Simulation summary

When the gas-phase reaction Zr(NH2)2(NMe2)2 → Zr(NH2)2(NMe2) + NMe2 is calculated with r2SCAN-D4//PBE0-D3(BJ) (remark: not checked against measurements), the reaction enthalpy for bond cleavage at 298 K is 335.8 kJ/mol. We ran ωB97M-V//PBE0-D3(BJ) in PySCF on the gas-phase reaction AgCl(PMe3) → AgCl + PMe3 (remark: not checked against measurements) and found that its reaction enthalpy for bond cleavage at 298 K is 173.0 kJ/mol. When the gas-phase reaction AlEt3(OMe2) → AlEt3 + Me2O is calculated with ωB97M(2)//PBE0-D3(BJ) (remark: this method missed its lab check), the reaction enthalpy for bond cleavage at 298 K is 83.8 kJ/mol. When the gas-phase reaction TaF4(hmds) → TaF4 + hmds (hmds: bis(trimethylsilyl)amido) is calculated with r2SCAN-D4//PBE0-D3(BJ) (remark: not checked against measurements), the reaction enthalpy for bond cleavage at 298 K is 423.8 kJ/mol. We ran ωB97M(2)//PBE0-D3(BJ) on the gas-phase reaction SnH3(OMe) → SnH3 + OMe (remark: not checked against measurements) and found that its reaction enthalpy for bond cleavage at 298 K is 324.8 kJ/mol. When the gas-phase reaction GaMe3(thf) → GaMe3 + THF (thf: tetrahydrofuran) is calculated with ωB97M-V//PBE0-D3(BJ) (remark: this method missed its lab check), the reaction enthalpy for bond cleavage at 298 K is 61.2 kJ/mol, the reaction Gibbs free energy at 298 K and 1 bar is 12 kJ/mol, the reaction Gibbs free energy at 500 K and 1 bar is -21 kJ/mol and the reaction Gibbs free energy at 700 K and 1 bar is -53 kJ/mol. We ran ωB97M-V//PBE0-D3(BJ) on the gas-phase reaction Ir(EtCp)(cod) → Ir(cod) + EtCp (cod: 1,5-cyclooctadiene) (remark: not checked against measurements) and found that its reaction enthalpy for bond cleavage at 298 K is 481.6 kJ/mol, its reaction Gibbs free energy at 298 K and 1 bar is 415 kJ/mol, its reaction Gibbs free energy at 500 K and 1 bar is 368 kJ/mol and its reaction Gibbs free energy at 700 K and 1 bar is 322 kJ/mol. When the gas-phase reaction Mo(NEt2)4 → Mo(NEt2)3 + NEt2 is calculated with ωB97M-V//PBE0-D3(BJ) (remark: not checked against measurements), the reaction enthalpy for bond cleavage at 298 K is 264.8 kJ/mol, the reaction Gibbs free energy at 298 K and 1 bar is 202 kJ/mol, the reaction Gibbs free energy at 500 K and 1 bar is 156 kJ/mol and the reaction Gibbs free energy at 700 K and 1 bar is 110 kJ/mol.